HSE06 (partly with r²SCAN force constants) + T-matrix and Boltzmann transport gives C on the O site in alpha-alumina (orientationally averaged, 1×10²⁰ cm⁻³ defects in the +4 charge state, C displaced on relaxation into an interstitial–vacancy-like pair, without phonon–carrier scattering) (remark: the same calculation in r2SCAN missed its lab check on dopants that give free carriers) a κL (300 K, defect mass perturbation only) of 37.2 W m-1 K-1. ωB97X-D3(BJ) predicts that the transition state of the gas-phase reaction Si(CH3)3(NHSi(CH3)3) + cyclo[OSiH2OSiH2OSiH2OSiH2] → Si(CH3)3(NHSiH2OSiH2OSiH2OSiH2OSi(CH3)3) (singlet path; second reactant: a molecular model of a siloxane ring of four Si; surface modeled: silica) has an imaginary-mode wavenumber (magnitude) of 112 cm-1 and a Hirshfeld fragment charge (first reactant) of 0.17 e. ωB97M-V//ωB97X-D3(BJ) gives gaseous BMe(NEt2)⁻ (anion of: (diethylamido)(methyl)boron) (remark: more diffuse functions might bind the anion more; the ion is at best metastable) a ground-state 2S + 1 value of 1. transition-state theory on rev-vdW-DF2//r²SCAN+rVV10 predicts that the etch step *RuF + *F → RuF2(g) (the Ru is an adatom, and takes F from the terrace) on Ru(0001) with 4.0×10¹⁴ F/cm² on its terrace (1.01 nm² supercell) (remark: not checked against measurements; the products lie above the transition state) has a log10 of the rate coefficient for barrier crossing in s⁻¹ at 25 °C of 3.6, a log10 of the rate coefficient for barrier crossing in s⁻¹ at 250 °C of 7.4 and a log10 of the rate coefficient for barrier crossing in s⁻¹ at 600 °C of 9.5. PBE0-D3(BJ)//ωB97X-D3(BJ) gives the gas-phase reaction e + WH5 → WH4 + H⁺ + 2e (remark: not checked against measurements) a minimum energy thermochemically required for the reaction at 0 K of 15.91 eV. r²SCAN with HSE06 band edges predicts that Sb on the Al site in Al7BN8 [Cm, No. 8] (ordered alloy, Wyckoff position 4b coordinated by 4 N atoms at 1.90 Å on average, in the growth limit that minimizes the defect formation energy, with Sb and Al chemical potentials of 0 and -2.23 eV referenced to the pure elements) (remark: the host itself is unstable; the chemical potentials are unsure; not checked against measurements) has a defect formation enthalpy with the Fermi energy at midgap of 3.76 eV. HSE06 ΔSCF on r²SCAN+rVV10 geometries gives a C atom (bonded to 3 H and Si; one of 3 alike) of intact adsorbed SiMe3(NMe2) on clean monoclinic ZrO2(-111) surface (areal coverage of 0.75 per square nanometer) (remark: not checked against measurements) a binding-energy offset of the C 1s XPS peak from that of C bonded to 3 H and one Si in gas-phase N-(trimethylsilyl)dimethylamine of 0.22 eV. r²SCAN on r²SCAN+rVV10 geometries predicts that the reaction Si-H + CH3OH → Si-OCH3 + H2 of one molecule with one Si-H bond in amorphous Si44N62H26 (a model of SiN:H at 20 at.% H concentration) (attack at Si bearing 1 H and 3 N, leaving H attached to 1 Si, one 1.48 Å bond chosen as representative) (remark: the same calculation in r2SCAN+rVV10 missed its lab check on reaction energies; the glass is a bond-switching model) has a reaction energy E_rxn (w.r.t. the isolated molecule and bare glass, by-product outgassed, negative if downhill) of -0.30 eV. harmonic transition-state theory on rev-vdW-DF2 gives the reaction Al(CH3)2BrCl* → Al(CH3)2Br* + Cl* on Al-terminated γ-TiAl(110) (remark: this method missed its lab check on barriers; no saddle, as the path falls straight to the products) a decadic logarithm of the forward rate coefficient in s⁻¹ at 200 °C of 6.3, a decadic logarithm of the forward rate coefficient in s⁻¹ at 300 °C of 7.3, a decadic logarithm of the forward rate coefficient in s⁻¹ at 400 °C of 8.0 and a log10 kb (s⁻¹ per site, unit coverages) at 300 °C of 7.3. transition-state theory on optB88-vdW//r²SCAN+rVV10 predicts that tetrakis(dimethylamido)hafnium adsorbed on a full inhibitor layer of aniline (bound by aniline → C6H6N* + ½ H2; 2.0 per nm²) on bare Co(0001) surface (1.47 nm² slab cell, gas phase at 10 Pa) (remark: not checked against measurements; the inhibitors move aside, over an unknown barrier; with estimated vibrations) has a common logarithm of the fraction of sites occupied by the intact molecule at equilibrium at 250 °C, disregarding reactions of -3.7. r²SCAN+rVV10 gives the etch step (*N)2(*NH)SiCl + HF(g) → (*N)2(*NH)SiF + HCl(g) (HF replacing Cl) on β-Si3N4(0001) with 6.0 × 10¹⁴ Cl/cm² and 6.0 × 10¹⁴ NH/cm² (cell area 1.50 nm²) (remark: one edge is a state of the slab's back) a lowest unoccupied energy level of the slab relative to vacuum after the reaction step and removal of any gaseous product of -1.82 eV. PBEsol ΔSCF on r²SCAN geometries predicts that an O atom (bonded to 2 Si at 1.60 to 1.63 Å with an angle of 156°; 2.5 Å from the defect's centre; 4.5 Å into the amorphous SiO2 from the electrode's outer plane) at F on O's site (2.1 Å into the amorphous SiO2 from the electrode's outer plane) in a stack of pair of (001) TiN electrodes separated by amorphous HfO2 and amorphous SiO2 (stack enriched in O by 1.7 atoms/nm²) (remark: atoms' shifts narrowly missed their lab check; one small model of the interface; the shift's zero is unsure by a few tenths of an eV; includes this model's interface dipole) has an O 1s binding energy shift with respect to the average in defect-free amorphous HfO2 at 3–5.5 Å from the metal of 1.78 eV, an initial-state binding-energy shift ΔE_init of O 1s w.r.t. the site average in pristine a-HfO2 at a distance of 3 to 5.5 Å from the metal of 0.18 eV and a final-state contribution to the O 1s core-level shift relative to the average line 3 to 5.5 Å from the metal in defect-free amorphous HfO2 of 1.60 eV.